{"compound": "bare β-Ga2O3(010)", "system": "ligand transfer O* + SF4 → O-SF3* + F*, which hands F to a top Ga atom (originally bonded to 3 O), 1.37 nm² cell", "method": "rev-vdW-DF2//r²SCAN+rVV10", "remark": "not checked against measurements; the surface is metastable, as it has a lower form", "reaction energy (from the separated reactants to the product) [eV]": -1.94}
{"compound": "AlMe2(OiPr) adsorbed on Mo(110), with half a layer of O in threefold hollows (2×1)", "system": "molecular adsorption, coverage 0.89 nm⁻²", "method": "r²SCAN+rVV10", "remark": "at best metastable, as a reacted form is lower in r2SCAN+rVV10", "net Bader charge on the adsorbate [e]": 0.18, "work function change on adsorption [eV]": -0.59}
{"compound": "gallium-doped wurtzite AlN (66.7% of cation sites)", "system": "zero pressure, one Ga₃₂Al₁₆N₄₈ SQS, single-domain state", "method": "PBEsol", "remark": "not checked against measurements", "piezoelectric constant e33 [C/m²]": 0.96, "piezoelectric constant e31 [C/m²]": -0.49, "piezoelectric constant e15 [C/m²]": -0.33, "piezoelectric constant e31,f of a clamped film [C/m²]": -0.73}
{"compound": "gaseous ZrCl(NH2)3", "system": "name: triamidochlorozirconium", "method": "binary-encounter-Bethe (BEB) theory on Hartree-Fock orbitals with an ωB97M-V threshold", "remark": "not checked against measurements; Hartree-Fock's electronic state may differ from DFT's", "total electron-impact ionization cross section at 70 eV [Å²]": 14.9, "total electron-impact ionization cross section at 100 eV [Å²]": 14.6, "total electron-impact ionization cross section at 200 eV [Å²]": 11.7, "total electron-impact ionization cross section at 500 eV [Å²]": 6.89, "total electron-impact ionization cross section at 1000 eV [Å²]": 4.18}
{"compound": "pristine TiN(100) against an amorphous SiO₂ surface carrying 4.1 OH groups per nm²", "system": "initial uptake of tetraisopropoxohafnium with no inhibitor, partial pressure of the precursor: 10 Pa", "method": "transition-state theory on optB88-vdW//r²SCAN+rVV10 (no better than guessing on published processes)", "remark": "r2SCAN+rVV10 missed its lab check on sticking probabilities; first steps on ideal surfaces, not a film's selectivity; one patch of a glass that a learned potential made; the slab has a lower form; this approach missed its lab check on selectivity; uptake on TiN(100) may be too high", "log10 of the uptake rate on TiN(100) over that on SiO2 (150 °C)": 0.0, "log10 of the uptake rate on TiN(100) over that on SiO2 (250 °C)": 0.0, "log10 of the uptake rate on TiN(100) over that on SiO2 (350 °C)": 0.0}
{"compound": "hydroxylated α-Al2O3(0001), with 15.3 bridging OH per nm²", "system": "Ga atom (in C4H10Ga; bonded to 2 C, and to 2 O of the surface) of the adsorbed product of the step O-H* + GaEt3 → O-GaEt2* + C2H6, coverage 0.73 per nm²", "method": "r²SCAN ΔSCF on r²SCAN+rVV10 geometries", "remark": "not checked against measurements; the product may have lower forms", "core-level Ga 2p3/2 binding-energy shift (relative to Ga bonded to 3 C in gaseous GaEt3) [eV]": -2.05, "initial-state part of the Ga 2p3/2 shift (relative to Ga bonded to 3 C in gaseous GaEt3) [eV]": -1.41, "final-state (screening) part of the Ga 2p3/2 shift (relative to Ga bonded to 3 C in gaseous GaEt3) [eV]": -0.64}
{"compound": "the reaction CH3C(CH)OH* → CH3C(CH)O* + H* on Al/Co-terminated CoAl(110)", "method": "rev-vdW-DF2", "remark": "not checked against measurements", "reaction energy (each species adsorbed separately) [eV]": -0.69}
{"compound": "gas-phase EI fragmentation pathway In(O₂CH)₂ + e⁻ → [In(O₂CH)]⁺ + O₂CH + 2e⁻", "method": "r²SCAN-D4//ωB97X-D3(BJ)", "remark": "not checked against measurements", "thermochemical threshold energy at 0 K [eV]": 11.06}